DFT results

According to r2SCAN+rVV10 with HSE06 band edges, a F atom occupying a S lattice site in HfP₂S₆ in Fdd2 (16b position, fractional coordinates 0.01, 0.27, 0.33) has an acceptor ionization energy (-/0) of 1.35 eV and an Ec − ε(-/0) of 1.89 eV.
At the HSE06 level, Al on Zn's site in CaZn2Sb2 in P-3m1 (remark: further charges may be stable) shows an ε(0/+) − Ev of 0.50 eV and a donor ionization energy (0/+) of 0.00 eV.
According to r2SCAN, the complex formed by a La atom occupying a Zr lattice site and a Si atom occupying a Zr lattice site in monoclinic ZrO₂ in P2₁/c (remark: the host may rearrange around La_Zr–Si_Zr(+1)) has an ε(0/+) − Ev of -0.15 eV.
According to r2SCAN with HSE06 band edges, C on O's site in SrSiO3 in Pm-3m (remark: further charges may be stable) has an ε(0/4+) − Ev of 2.03 eV, an Ec − ε(0/4+) of 2.68 eV, an acceptor ionization energy (-/0) of 3.56 eV, an Ec − ε(-/0) of 1.15 eV, an ε(2-/-) − Ev of 4.41 eV and an Ec − ε(2-/-) of 0.30 eV.
At the HSE06 level, a Ge interstitial in CdGeN₂ in I4̄2d (remark: further charges may be stable) shows an ε(2+/4+) − Ev of 0.95 eV, an Ec − ε(2+/4+) of 1.08 eV, an ε(+/2+) − Ev of 1.96 eV, an Ec − ε(+/2+) of 0.06 eV, an ε(0/+) − Ev of 2.01 eV and a donor ionization energy (0/+) of 0.02 eV.
According to HSE06, a H interstitial in Sr₄RhTaO₈ in Cmmm has an ε(0/+) − Ev of 2.43 eV, a donor ionization energy (0/+) of 1.07 eV, an acceptor ionization energy (-/0) of 2.50 eV and an Ec − ε(-/0) of 1.00 eV.
At the HSE06 level, a N atom occupying a S lattice site in Mg₂CdS₃ in Fdd2 (16b position, fractional coordinates 0.0, 0.25, 0.37) shows an acceptor ionization energy (-/0) of 1.03 eV and an Ec − ε(-/0) of 2.54 eV.
At the r2SCAN+rVV10 with HSE06 band edges level, a Se-site vacancy in B3 MgSe shows an ε(+/2+) − Ev of 1.92 eV, an Ec − ε(+/2+) of 1.75 eV, an ε(0/+) − Ev of 1.98 eV and a donor ionization energy (0/+) of 1.69 eV.
According to r2SCAN with HSE06 band edges, Mo on V's site in LaV3O9 in P21/m (site 4f at 0.44 0.57 0.3) has an ε(0/+) − Ev of 3.22 eV and a donor ionization energy (0/+) of 0.99 eV.
At the r2SCAN with HSE06 band edges level, a C atom occupying an O lattice site in SnTe₃O₈ in Ia3̄ (16c position, (x, y, z) = (0.17, 0.17, 0.17)) (remark: further charges may be stable) shows an ε(2-/4+) − Ev of 2.84 eV and an Ec − ε(2-/4+) of 1.81 eV.
According to HSE06, a N atom occupying a S lattice site in Bi₄In₂S₉ in P3̄c1 (at (x, y, z) = (0.03, 0.35, 0.91), Wyckoff 12g) has an ε(-/+) − Ev of 0.34 eV and an Ec − ε(-/+) of 0.92 eV.
According to r2SCAN with HSE06 band edges, a H interstitial in Y₄GeO₈ in Pnma has an ε(-/+) − Ev of 2.99 eV and an Ec − ε(-/+) of 2.01 eV.